ordered NaCl0.8Br0.2(010) slab (space group C2/m, #12), 6.0 Å slab by DFT-HSE06 → electron affinity 1.77 eV
α-RuP4 (space group P21/c), (010) surface, 9.3 Å film by DFT-PBEsol → electron affinity 4.93 eV
Tl2ReCl2Br4 (space group C2/m), (001) surface, 11.8 Å film by DFT-HSE06 (remark: not the ground state) → electron affinity 4.29 eV
BiCsGaH(11-20) slab (space group P3m1, #156), 13.6 Å slab by DFT-PBEsol → electron affinity 2.59 eV
Ba2CuO8P2, slab model of the (001) surface, ~13 Å thick, outermost O replaced by Se by DFT-PBEsol → electron affinity 5.89 eV
RbLi2BiCl6 (space group R-3), (11-20) surface, 6.6 Å film by BLYP+D3(BJ) (remark: doubtful: the cells may differ in a second way, such as a distortion that only some of them made, so their differences needn't come from the stated change) → electron affinity 3.26 eV
CsNbTe4Tl2(001) slab (space group I-42m, #121), 9.0 Å slab by HLE16 → electron affinity 4.58 eV
Bi2FeO6Sn(010) slab (space group P21/c, #14), 6.0 Å slab by DFT-HSE06 → electron affinity 2.87 eV